With PBEsol, we obtain for Sr3Pt7Zn2 (space group No. 12) a density of states N(E) averaged over approximately EF ± 0.4 eV of 0.462 states/eV per atom.
Calculations on PbZn2CdSSe3 (space group Pmm2) with r2SCAN yield an electron band mass of 0.52 m₀.
Calculations on Cd_Mg in Mg2MoPd9 (space group No. 123) (substitution level 1/8) with r2SCAN yield a substitution energy E_sub of 0.72 eV.
With HISS, we obtain for the (11-20) surface of La2NiTiO6 (space group No. 148) (11.1 Å thick film) (remark: not the ground state) a theoretical band-gap energy of 4.86 eV.
With HSE06, we obtain for V_N⁰ (site 1 of 2) in Hf4CN3 (space group No. 123) (32-atom supercell) a density of states N(E) averaged over approximately EF ± 0.4 eV of 0.260 states/eV per atom.
Calculations on a neutral H interstitial in MgHf4N5 (space group I4/m) (30-atom cell, from the pure elements) with SG4 (remark: doubtful: it includes the strain energy of another functional's geometry) yield a formation energy of 1.47 eV.
Calculations on V_Al⁰ (site 4 of 9) in Pt5NiAl9 (space group No. 156) (45-atom supercell) with HSE06 (remark: doubtful) yield a density of states N(E) averaged over approximately EF ± 0.4 eV of 0.203 states/eV per atom.
With HSE12s, we obtain for the (10-11) surface of kagome FeGe (7.7 Å thick film) a density of states N(E) averaged over approximately EF ± 0.2 eV of 0.281 states/eV per atom, a spin polarization ratio near the Fermi energy of -14.77 % and a largest single-site spin moment (m_max) of 3.044 μB.
With r2SCAN, we obtain for Ca_Sr in SrFe2OSe2 (space group No. 59) (substitution level 1/4) (remark: not the ground state) a theoretical E_LUMO − E_HOMO of 0.000 eV.
Calculations on ordered VSe0.25S1.75 (space group No. 156) with PBEsol+DMFT yield a largest local d moment surviving at long times in the paramagnet of 0.511 μB, a largest instantaneous d-shell moment m_inst of 1.859 μB and a quasiparticle mass enhancement 1/Z of 1.465.
Calculations on ordered In0.2Ga0.6Al0.2Sb (space group No. 8) with PET-OMat-S (machine-learned potential) yield an E_form of -0.13 eV atom⁻¹.
Calculations on V_Se⁰ in ordered PbS0.5Se0.25Te0.25 (space group No. 6) (32-atom supercell, elemental reference states) with rVV10 yield a formation energy of 2.36 eV.